Calculated properties

B3LYP-D4/C-PCM gives the second transition state in the aqueous cleavage of the Si-O bond of SiF3-OSi(OH)3 (a cluster model of SiO2) by water (helped by F⁻) (3 further explicit waters, etchant at 1 mol/L, associative path; at this point: Si-O forms) a distance between the central Si and the leaving O of 1.656 Å, an imaginary-mode frequency ν<sub>i</sub> (magnitude) of 67 cm^-1, a silicon–oxygen separation along the forming bond of 3.113 Å and an attack angle relative to the bond to the leaving group of 78 °.
r²SCAN+rVV10 gives the band of the antisymmetric C-H stretch of CH3 bonded to N (the lower in wavenumber of 2 such; 5 modes per cell) at the reacting site after the step O-SiMe3* + ZrCp(NMe2)3 → O-Zr(C5H5)(NMe2)2* + SiMe3(NMe2) (earlier: SiMe3(NMe2) binds at O-H and loses NMe2 as HNMe2) on α-cristobalite SiO<sub>2</sub>(101) surface with 4.9 single silanol groups per nm² (1.6 nm² cell) (remark: the product may have lower forms) a mean length of the bonds involved in the stretch of 1.100 Å and a Cartesian spring constant between the bonded atoms along the internuclear axis of 27.8 eV/Å².
harmonic transition-state theory on optB88-vdW//rev-vdW-DF2 gives the reaction cyclo[CH2CHCHCH2CHCHCHCH]* + O* → cyclo[CH2CHCHCHCHCHCHCH]* + OH* on Rh(100) (remark: the same calculation in rev-vdW-DF2 missed its lab check on barriers) a 200 °C forward rate constant per site at unit coverages, log10(k/s⁻¹) of 1.7, a 300 °C forward rate constant per site at unit coverages, log10(k/s⁻¹) of 3.6, a 400 °C forward rate constant per site at unit coverages, log10(k/s⁻¹) of 4.9 and a log10 of the reverse rate constant in s⁻¹ at 300 °C, per site at unit coverages of -0.6.
RPBE//rev-vdW-DF2 gives the reaction Ti(CH<sub>3</sub>)* → Ti* + CH<sub>3</sub>* on Si/Ti-terminated Ti<sub>5</sub>Si<sub>3</sub>(0001) (remark: the program warned about an electronic state) an activation barrier relative to the adsorbed reactant of 0.74 eV.
rev-vdW-DF2 gives the band of the skeletal bend at CH bonded to two C and Hf (mixed with the bend of CH bonded to two C and Hf; skeletal bend at Hf bonded to 10 C, Cl and O; the higher in wavenumber of 2 such; 4 modes per cell) at the reacting site after the step O-H* + HfCp2Cl2 → O-Hf(C5H5)2Cl* + HCl on (-111) facet of monoclinic HfO<sub>2</sub> hydroxylated to 2.3 terminal and 2.3 bridging OH sites per nm² (1.3 nm² cell) (remark: such values missed their lab check in r2SCAN+rVV10; the product may have lower forms) an intensity-weighted band centre (harmonic) of 833 cm^-1.
BEEF-vdW on rev-vdW-DF2 geometries gives an ordered monolayer of the phosphonic acid C18H39O3P (R-PO(OH)2 → RPO3H* + ½ H2, R = octadecyl) on bare Pt(111) (3.75 molecules per nm², 1 per cell) (remark: not checked against measurements) an energy of reaction per attached molecule starting from the unfunctionalised substrate and the gas (negative if downhill) of -1.46 eV and a substrate work function before coating of 5.93 eV.
DFT (r2SCAN) gives interstitial O near the SiO<sub>2</sub>/4H-SiC interfaces on both polar faces (5.0 Å into the amorphous SiO2 from interface 2, the C face, (000-1), of 4H-SiC against SiO2, bonded to 2 Si at charge 0, bonded to 2 Si at charge -2, Fermi level at the VBM of 4H-SiC, against O2 molecules) (remark: one site in one model; not checked against measurements) an E<sub>f</sub> (q = 0) of 1.37 eV.
r²SCAN molecular dynamics gives the N primary knock-on atom (PKA) in BN (boron nitride) (F-43m) (bonded to 4 B, 184-atom cell at 0 K, kicked about 3° off [100], 52° from pointing at a bonded neighbour, on a line that passes 0.2 Å from the N atom 3.6 Å ahead, one trajectory after a recoil of 29.7 eV) a PKA displacement magnitude Δr(t = 2.78 fs) of 0.55 Å, a PKA displacement magnitude Δr(t = 3.92 fs) of 0.75 Å, a PKA displacement magnitude Δr(t = 5.13 fs) of 0.94 Å, a PKA displacement magnitude Δr(t = 7.83 fs) of 1.32 Å, a PKA displacement magnitude Δr(t = 12.1 fs) of 1.79 Å and a PKA displacement magnitude Δr(t = 17.83 fs) of 2.19 Å.
DFT (r2SCAN) gives Ru migration by the vacancy mechanism in RuSi (Pm-3m) (self-diffusion) (remark: not checked against measurements; sensitive to the numerical settings; activation energies built on it missed their lab check) a barrier to long-range 3D migration of 4.18 eV.
DFT (PBEsol) predicts that the band of the bend of SiH bonded to three Si (2 modes per cell) at the reacting site before the step O-H* + HfCl4 → O-HfCl3* + HCl on OH/H-terminated Si(100)-(2×1) (one of each per dimer, all OH on the same side of the dimer row) (1.2 nm² cell) (remark: not checked against measurements) has an infrared band strength per cell for out-of-plane polarisation of 0.6 km/mol.
hybrid DFT (HSE06) predicts that 2 H at a regular As–As bond near the interface of Al<sub>2</sub>O<sub>3</sub> on GaAs(001) with an As-terminated surface (1.0 Å into the GaAs from interface 1, the upper As-terminated (001) face of GaAs against Al2O3) (remark: one site in one model; not checked against measurements) has a binding energy (positive if bound) relative to 2 separate atoms of interstitial H 7.3 Å into the GaAs (Fermi level at the VBM of GaAs) of 1.32 eV, a binding energy (positive if bound) relative to 2 separate atoms of interstitial H 7.3 Å into the GaAs (Fermi level at mid-gap of GaAs) of 2.57 eV and a binding energy (positive if bound) relative to 2 separate atoms of interstitial H 7.3 Å into the GaAs (Fermi level at the CBM of GaAs) of 2.17 eV.
r²SCAN+rVV10 on rescaled rev-vdW-DF2 geometries predicts that subsurface interstitial O under the stepped Ir(211) surface (the most weakly bound atom of an adsorbed layer of 5.5 O atoms/nm² (4 per cell), with the others left on the surface, most stable site up to 2.15 Å deep) (remark: the same calculation in rev-vdW-DF2 missed its lab check on pure metals) has a ΔE vs. O(ads) of 2.08 eV.
HISS gives the zinc–vacancy complex (Zn<sub>Al</sub>–V<sub>Al</sub>) in AlN (aluminum nitride) (net spin 2 μB at charge -2 and 1 μB at charge -3, in a metastable form at charge -3) (remark: the pair isn't bound at some charges; such values missed their lab check) an emission FWHM at 0 K for electron capture in charge state -2 of 0.61 eV and a free-to-bound emission linewidth at 0 K (hole capture in charge state -3) of 0.59 eV.
r²SCAN+rVV10 gives the band of the bend of CH bonded to two C (mixed with the bend of CH bonded to two C and Ru; bend of CH bonded to two C and Cu; one mode per cell) at the reacting site after the step RuCp2 → Ru(C5H5)* + C5H5* on Cu(111) (clean) (0.9 nm² cell) (remark: such values missed their lab check in r2SCAN+rVV10; the product may have lower forms) a harmonic wavenumber of 867 cm^-1.
DD-r²SCAN gives a nitrogen-on-oxygen substitution (N<sub>O</sub>) in theta-aluminum oxide (on the O site with 3 Al neighbours at a mean 1.83 Å, net spin 1 μB at charge +2 and 0 μB at charge +1, in a metastable form at charge +1) (remark: such values missed their lab check) a structural relaxation energy of the q = +2 state from the atomic positions of the q = +1 state of 2.21 eV, a mean number of phonons emitted (Huang–Rhys factor) on relaxing in charge state +2 from the charge +1 geometry of 42, an effective vibrational quantum ħΩ at charge +2 along the generalized coordinate Q between charge states +2 and +1 of 47 meV, a structural relaxation energy of the q = +1 state from the atomic positions of the q = +2 state of 1.86 eV, a mean number of phonons emitted (Huang–Rhys factor) on relaxing in charge state +1 from the charge +2 geometry of 39 and an effective vibrational quantum ħΩ at charge +1 along the generalized coordinate Q between charge states +2 and +1 of 42 meV.
r²SCAN on HSE06 geometries gives the lanthanum–niobium complex (La<sub>Zr</sub>–Nb<sub>Zr</sub>) in monoclinic zirconium dioxide (P2<sub>1</sub>/c) (charge -1, spin 1/2, about C1 symmetry, nucleus: O with 1 Nb at 2.15 Å and 3 Zr at 2.16 to 2.27 Å, 2.15 Å from the atom with the most spin) (remark: in a test radical the isotropic part was over 25% off the all-electron value) a ¹⁷O Fermi contact term of -1.23 MHz and an anisotropic ¹⁷O hyperfine coupling constant b (A∥ = a + 2b) of -2.95 MHz.
DFT (PBEsol) gives O migration along a Σ3 [1-10](111) symmetric tilt boundary of bcc-Mo (remark: the same calculation in r2SCAN missed its lab check) an interstitial O migration energy along [1-10] of 1.64 eV and an interstitial O migration energy along [11-2] of 1.64 eV.
HISS predicts that H interstitial near the interfaces of HfO<sub>2</sub> on SiO<sub>2</sub> on Si(001) (1.4 Å into the amorphous SiO2 from interface 1, the upper (001) face of Si against SiO2, bonded to 2 Si at charge +1, bonded to 1 Si at charge -1) (remark: one site in one model; shallow levels aren't counted; its rebonding leaves an atom further out short of a bond; its depth differs with its charge) has a charge state of lowest formation energy with E<sub>F</sub> at the silicon valence band edge of 1 e and a stable charge state at the Si CBM of -1 e.
DFT (r2SCAN) predicts that an O atom (neighbours Ga at 2.01 Å (which has 5 O), Ga at 2.07 Å (4 O), Ga at 2.11 Å (3 O), In at 2.17 Å (6 O); 2.64 Å from the defect) at an O vacancy holding one H (charge 0; as H on metal; the missing O was bonded to 3 Ga; nearest metals Ga at 1.6 Å, Ga at 1.9 Å, Ga at 2.3 Å, In at 3.3 Å and In at 3.7 Å) in amorphous InGaO_x (In/Ga = 1/2) (remark: a learned potential made the glass; it may ionize in a larger cell; this form is never the stable one in HSE06) has a site-projected s spin magnetisation (PAW sphere) of 0.015 electrons and a spin-up minus spin-down p occupancy of the atom's PAW sphere of 0.090 electrons.
r²SCAN-D4//ωB97X-D3(BJ) gives the reactant-side minimum of the gas-phase protolysis Co(acetylacetonate)2 + CH<sub>3</sub>CH(CH<sub>3</sub>)OH → Co(CH<sub>3</sub>CH(CH<sub>3</sub>)O)(acetylacetonate) + acetylacetone (quartet; Hacac: acetylacetone (enol), acac: acetylacetonate) (remark: not checked against measurements) a ΔH_298 with respect to the isolated reactants of -27.9 kJ/mol.
LAK on r²SCAN geometries predicts that an O atom (bonded to 4 Zn; 3.69 Å from the defect) at interstitial H (charge -1; as a hydroxyl; nearest metals Zn at 2.5 Å, Zn at 2.6 Å, Zn at 2.6 Å, Ga at 2.7 Å and In at 2.7 Å) in amorphous In-Ga-Zn oxide (In:Ga:Zn = 2:1:3) (remark: such values missed their lab check; a learned potential made the glass; it may ionize in a larger cell; metals trap two of the electrons, and in HSE06 such forms are almost never as stable as charge +1) has a C_Q (e²qQ/h) of ¹⁷O of -2.07 MHz.
rev-vdW-DF2 gives the reaction Ir(cyclo[CCHCHCHCH])* → Ir* + cyclo[CCHCHCHCH]* on Si-terminated IrSi(011) (axes b < a < c) precovered with 15.3 Si per nm² (1.57 nm² cell) (remark: this method missed its lab check on clean surfaces' barriers; the surface itself rearranges; an adsorbed state may be short-lived; the saddle has no imaginary mode on a rigid slab; the layer is metastable) a reverse activation energy relative to the separately adsorbed products of 1.51 eV.
PBEsol on rescaled r²SCAN geometries predicts that a free-standing [100] nanowire (d = 0.63 nm) of Ru<sub>2</sub>Al<sub>3</sub> (I4/mmm) (7 atoms per repeat, as Al4Ru3, 300 K, current along the wire) (remark: not checked against measurements; its moments gain little, and may vanish with more k-points) has a ballistic conductance G<sub>b</sub> of 4.10 G₀, a Sharvin conductance per unit area of 1.04 ×10¹⁵ S/m², a ballistic G/A as a fraction of the bulk value of 2.11, an electrical conductivity normalized to the bulk value for the same constant relaxation time of 1.03 and a relative contribution of the majority spin channel to the total ballistic conductance of 45 %.
r²SCAN ΔSCF on r²SCAN+rVV10 geometries predicts that a surface O atom (bonded to 2 H and Ga; donating an H bond to O; 0.1 Å below the adsorbate-free surface's top heavy atom) beside reacted acetylacetone (enol) (split into C5H7O2 (on Ga) and H (on O)) on OH-terminated β-Ga<sub>2</sub>O<sub>3</sub>(010) with 5.8 terminal and 5.8 bridging hydroxyls per nm² (coverage 0.73 per nm²) (remark: its lab check passed, but had no case like this; other products may be lower) has an O 1s binding energy (referenced to the vacuum level of the adsorbate-free surface, calibrated to one measured line) of 538.74 eV, an O 1s CLS relative to the substrate component of 3.01 eV, an initial-state O 1s chemical shift referenced to the substrate signal of 1.69 eV and an O 1s XPS shift due to final-state effects, measured from the substrate's own peak of 1.32 eV.